DFT results

formula	case	functional	remark	result
amorphous HfO2 surface bearing 6.7 OH groups per nm²	reaction [C8H17S]* + Hf(NMe2)4 → NMe2* + [C8H17S]Hf(NMe2)3 (Hf(NMe2)4 = tetrakis(dimethylamido)hafnium) at a full inhibitor layer of 1-octanethiol (bound by OctSH + OH* → C8H17S* + H2O; 4.2 per nm²), less one molecule per cell,, 1.19 nm² cell	HSE06-D3(BJ)//r2SCAN+rVV10	not checked against measurements; from a constrained structure, not a true saddle; one patch of a glass that a learned potential made; the products lie above the transition state	transition-state energy relative to the separated reactants 0.00 eV
methylated a-SiO2 slab modeling SiOCH, bearing 2.8 Si-CH3 groups and 1.4 OH groups per nm²	reaction O-[C3H9Si]* + Cu(hfac)2 → O-Cu(hfac)* + [C3H9Si]hfac (Cu(hfac)2 = bis(hexafluoroacetylacetonato)copper) at a full inhibitor layer of (dimethylamino)trimethylsilane (bound by SiMe3(NMe2) + H* → SiC3H9* + C2H7N; 0.7 per nm²), 1.45 nm² cell	HSE06-D3(BJ)//r2SCAN+rVV10	not checked against measurements; an unconfirmed saddle; one patch of a glass that a learned potential made; the slab may have a lower form	transition-state energy relative to the separated reactants 1.24 eV
Cu2O(100) with 5.6 bridging OH per nm² (a model of copper's native oxide)	reaction Ru(cymene)(chd) → C16H21Ru* + H* (by C-H scission, and then H2O leaves to the gas, taking the surface's OH with it; Ru(cymene)(chd) = (1,3-cyclohexadiene)(p-cymene)ruthenium), 1.43 nm² cell	rev-vdW-DF2//r2SCAN+rVV10	r2SCAN+rVV10 missed its lab check on barriers; a lower path may exist	transition-state energy relative to the separated reactants 0.52 eV
clean Rh(111)	reaction HfCl4 → HfCl3* + Cl* at a full inhibitor layer of (dimethylamino)trimethylsilane (bound by SiMe3(NMe2) → SiC5H14N* + ½ H2; 2.0 per nm²), less one molecule per cell,, 0.99 nm² cell	rev-vdW-DF2//r2SCAN+rVV10	not checked against measurements; its electronic state is in doubt; r2SCAN+rVV10's magnetism here may be an artefact	transition-state energy relative to the separated reactants -1.77 eV; activation barrier from the adsorbed state 0.27 eV; change in transition-state energy on inhibition, inhibited minus uninhibited, most favourable site on each surface 0.17 eV; ΔE_r for forming the adsorbed products from the non-interacting reactants -2.37 eV
amorphous Al2O3 with 7.2 OH per nm²	reaction O-H* + SiH2Cl2 → O-SiH2Cl* + HCl, 1.11 nm² cell	rev-vdW-DF2//r2SCAN+rVV10	r2SCAN+rVV10 missed its lab check on barriers; a lower path may exist; an adduct forms first, over the path's highest saddle; one patch of a glass that a learned potential made; other bonds change too; the saddle covers only part of the step; the slab has a lower form	transition-state energy (relative to the separated reactants, after an earlier step) -0.73 eV
clean Ru(0001)	reaction Ru(tmm)(CO)3 → Ru(tmm)(CO)2* + CO* (Ru(tmm)(CO)3 = tricarbonyl(trimethylenemethane)ruthenium) at a full inhibitor layer of phenol (bound by phenol → C6H5O* + ½ H2; 2.5 per nm²), less one molecule per cell,, 1.57 nm² cell	r2SCAN+rVV10	not checked against measurements	transition-state energy relative to the separated reactants -3.75 eV; activation barrier from the adsorbed state 0.25 eV; change in transition-state energy on inhibition, inhibited minus uninhibited, most favourable site on each surface 0.19 eV; ΔE_r for forming the adsorbed products from the non-interacting reactants -3.79 eV
Si(110) surface with each topmost Si atom capped by one hydrogen atom	reaction Si-H* + MoOCl4 → Si-(MoOCl4·H)*, 1.25 nm² cell	HSE06-D3(BJ)//r2SCAN+rVV10	r2SCAN+rVV10 missed its lab check on barriers; its electronic state is in doubt; the path was followed in a higher electronic state	transition-state energy relative to the separated reactants 0.31 eV
clean W(110)	reaction MoO2Br2 → MoO2Br* + Br* at a full inhibitor layer of bis(dimethylamino)dimethylsilane (bound by SiMe2(NMe2)2 → SiC4H12N* + C2H6N*; 1.3 per nm²), 1.48 nm² cell	optB88-vdW//r2SCAN+rVV10	not checked against measurements; a lower path may exist; from a constrained structure, not a true saddle; the inhibitors move aside, over an unknown barrier; the top may be a constrained point on the way into the layer	transition-state energy relative to the separated reactants -0.56 eV; change in transition-state energy on inhibition, inhibited minus uninhibited, most favourable site on each surface 4.41 eV
clean Cu(111)	reaction AlEt3 → C6H14Al* + H* (by C-H scission; AlEt3 = triethylaluminium) at a full inhibitor layer of butanethiol (bound by BuSH → C4H9S* + ½ H2; 6.1 per nm²), 1.48 nm² cell	r2SCAN+rVV10	not checked against measurements; a surface atom is drawn up, over an unknown barrier; from a constrained structure, not a true saddle	transition-state energy relative to the separated reactants 2.63 eV; activation barrier from the adsorbed state 3.12 eV; change in transition-state energy on inhibition, inhibited minus uninhibited, most favourable site on each surface 3.11 eV
bare TiN(100) slab	reaction MoO2Cl2 → MoO2Cl* + Cl* at a full inhibitor layer of butanoic acid (bound by nPrCOOH → C4H7O2* + ½ H2; 5.6 per nm²), 1.78 nm² cell	optB88-vdW//r2SCAN+rVV10	not checked against measurements; from a constrained structure, not a true saddle; its electronic state is in doubt	transition-state energy relative to the separated reactants 2.39 eV; change in transition-state energy on inhibition, inhibited minus uninhibited, most favourable site on each surface 5.88 eV
clean Mo(110)	reaction Mo(CO)6 → Mo(CO)5* + CO* at a full inhibitor layer of butyltrihydroxysilane (bound by Si(nBu)(OH)3 → SiC4H11O3* + ½ H2; 5.2 per nm²), less one molecule per cell,, 1.54 nm² cell	optB88-vdW//r2SCAN+rVV10	not checked against measurements; from a constrained structure, not a true saddle; the reference layer relaxed to a lower form	transition-state energy relative to the separated reactants 4.02 eV; activation barrier from the adsorbed state 4.67 eV; change in transition-state energy on inhibition, inhibited minus uninhibited, most favourable site on each surface 8.34 eV
bare Co(0001)	reaction Ru(EtCp)2 → Ru(EtCp)* + EtCp* (Ru(EtCp)2 = bis(ethylcyclopentadienyl)ruthenium) at a full inhibitor layer of butylphosphonic acid (bound by BuPO3H2 → PC4H10O3* + ½ H2; 5.4 per nm²), less one molecule per cell,, 1.47 nm² cell	rev-vdW-DF2//r2SCAN+rVV10	not checked against measurements; a surface atom is drawn up, over an unknown barrier; from a constrained structure, not a true saddle	transition-state energy relative to the separated reactants 4.95 eV; activation barrier from the adsorbed state 5.63 eV; change in transition-state energy on inhibition, inhibited minus uninhibited, most favourable site on each surface 5.33 eV